DFT results

PET-OMAD-S (machine-learned potential) run on Ti2CSi (Imm2), (100) surface, 4.4-Å-thick slab finished: γ_surf = 2.3 J m⁻²
DFT (PBEsol) run on Ga2BSbAs2 (P3m1), (11-20) surface, 7.8-Å-thick slab finished: γ_surf = 0.7 J m⁻²
PET-OMAD-S+D3(BJ) (machine-learned potential) run on Ga5As3Sb2 (C2), (100) surface, 18.8-Å-thick slab finished: γ_surf = 1.1 J m⁻²
PBEsol+D3(BJ) run on Cu3Li (I4/mmm), (100) surface, 9.1-Å-thick slab (remark: doubtful: it includes the strain energy of another functional's geometry) finished: γ_surf = 2.0 J m⁻²
r2SCAN+rVV10 run on AlCuCoW (P4mm), (110) surface, 7.9-Å-thick slab (remark: doubtful: it includes the strain energy of another functional's geometry) finished: γ_surf = 2.4 J m⁻²
revPBE run on zinc-blende CdTe, (110) surface, 11.4-Å-thick slab (remark: doubtful: it includes the strain energy of another functional's geometry) finished: γ_surf = 0.1 J m⁻²
DFT (PBE) run on Nb3TaO8 (Cmmm), (010) surface, 10.5-Å-thick slab finished: γ_surf = 0.9 J m⁻²
DFT (PBEsol) run on delta-Ni3Nb, (100) surface, 6.3-Å-thick slab finished: γ_surf = 2.4 J m⁻²
MACE-MPA-0 (machine-learned potential) run on SnP (P-3m1), (11-20) surface, 8.3 Å film finished: γ_surf = 0.4 J m⁻²
PET-OMat-S (machine-learned potential) run on NiPtGeSi (Pmn21), (100) surface, 3.6-Å-thick slab finished: γ_surf = 1.0 J m⁻²
r2SCAN meta-GGA run on CoTiSi (Pnma), (100) surface, 12.2-Å-thick slab (remark: doubtful: it includes the strain energy of another functional's geometry) finished: γ_surf = 2.8 J m⁻²
r2SCAN+SOC run on alpha-quartz GeO2 (P3121), (0001) surface, 9.5 Å film (remark: doubtful: it includes the strain energy of another functional's geometry) finished: γ_surf = 0.8 J m⁻²
DFT (PBEsol) run on vacancy-ordered double perovskite Cs2PtBr6 (Fm-3m), (110) surface, 15.0 Å film finished: γ_surf = 0.1 J m⁻²
DFT (PBEsol) run on CuPt (C2/m), (100) surface, 10.6-Å-thick slab finished: γ_surf = 2.2 J m⁻²
PBE+D3(BJ) run on In3P2As (I-4m2), (100) surface, 8.5-Å-thick slab (remark: doubtful: it includes the strain energy of another functional's geometry) finished: γ_surf = 0.7 J m⁻²
SCAN run on zinc-blende BeS (F-43m), (110) surface, 15.5-Å-thick slab (remark: doubtful: it includes the strain energy of another functional's geometry) finished: γ_surf = 0.7 J m⁻²